{"formula": "BiMgKI6", "sg": "P312, trigonal", "xc": "DFT-r2SCAN", "formation energy [eV per atom]": -1.17}
{"formula": "In2ZrI6", "sg": "R-3", "xc": "DFT-PBEsol", "remark": "doubtful: it includes the strain energy of another functional's geometry", "formation energy [eV per atom]": -0.93}